Computed values

| Crystal | System | Method | Mean net atomic charge (Bader) of added Br with 2 Ga neighbors [e] | Average Br-Ga distance for added Br with 2 bonded Ga neighbors [angstrom] |
|---|---|---|---|---|
| initially bare GaN(10-10), after replacing 2.0 N per nm² by 3 Br each | 0.99 nm^2 surface supercell | r2SCAN+rVV10 | -0.50 | 2.498 |